wurtzite AlN (P6_3mc), S_N-S_N, q = 0 by r²SCAN (remark: such values missed their lab check) => initial-state N 1s core-level shift ΔEB with respect to the perfect crystal for the atom at 2.8 Å from the defect centre 0.23 eV, initial-state N 1s core-level shift ΔEB with respect to the perfect crystal for the atom at 2.9 Å from the defect centre -0.59 eV, initial-state N 1s core-level shift ΔEB with respect to the perfect crystal for the atom at 3.5 Å from the defect centre -0.05 eV, initial-state N 1s BE shift vs. pristine bulk (one atom at 4.1 Å from the defect center, lower-valued of 2 distinct environments there) -0.09 eV, initial-state chemical shift of the nitrogen 1s binding energy, referenced to the perfect lattice, for the atom with the higher value of 2 distinct kinds lying 4.1 Å from the centre of the defect 0.10 eV, initial-state N 1s core-level shift ΔEB with respect to the perfect crystal for the atom at 4.3 Å from the defect centre -0.68 eV
amorphous In-Ga mixed oxide with a molar In-to-Ga ratio of 1:5, Ga atom (bonded to 5 O; 3.54 Å from the defect) at interstitial H (charge -1; as a hydroxyl; nearest metals Ga at 2.4 Å, Ga at 2.7 Å, In at 2.7 Å, Ga at 2.8 Å and In at 3.2 Å) by LAK on r²SCAN geometries (remark: such values missed their lab check; a learned potential made the glass; it may ionize in a larger cell; metals trap two of the electrons, and in HSE06 such forms are almost never as stable as charge +1) => nuclear quadrupole coupling constant C_Q of ⁷¹Ga 8.0 MHz